Computed values

* 4Ha-tantalum diselenide, Ru_Ta center (site 1 of 3), site fraction 1/16: optB88-vdW (remark: doubtful: the cells may differ in a second way, such as a distortion that only some of them made, so their differences needn't come from the stated change) mean density of states in a window of roughly ±0.4 eV centred on EF 0.542 states/eV per atom
* BaYMn₄P₄ (#123), V_Mn⁰ center, 40 atoms/cell: PBEsol mean density of states in a window of roughly ±0.4 eV centred on EF 0.714 states/eV per atom, spin polarization ratio near the Fermi energy -18.70 %, total spin moment per cell 20.21 μB, maximum local spin moment 1.784 μB
* Ti3CAs (Cmcm): PBEsol mean density of states in a window of roughly ±0.4 eV centred on EF 0.491 states/eV per atom
* ZrTiSe₄ (#10): r2SCAN-L mean density of states in a window of roughly ±0.4 eV centred on EF 0.220 states/eV per atom
* TaPd₆Bi (#123): HSE12s mean density of states in a window of roughly ±0.4 eV centred on EF 0.438 states/eV per atom
* Mg₂NiAg (#225): MS-PBEl mean density of states in a window of roughly ±0.4 eV centred on EF 0.426 states/eV per atom
* Ca₂Y₃S₆ (#12), Xeᵢ⁰ center, 33 atoms/cell: PBEsol mean density of states in a window of roughly ±0.4 eV centred on EF 0.218 states/eV per atom
* Sc₄Ni₂ZnGa (#166), Li_Ni center, site fraction 1/8: HSE06 mean density of states in a window of roughly ±0.4 eV centred on EF 0.471 states/eV per atom